DFT results

Formula & Space group & Case & Functional & Remark & Result \\
\hline
LiAgSO4 & I-4 & (100) surface, 10.1 Å film & r2SCAN & - & electron affinity 3.58 eV \\
hexagonal LaNbSi$_3$ & P6$_3$/mmc & point defect $\mathrm{V_{Nb}}^{×}$, 30-atom host supercell, chemical potentials taken from the elemental phases & SCAN+rVV10 & doubtful: it includes the strain energy of another functional's geometry & formation energy 3.36 eV \\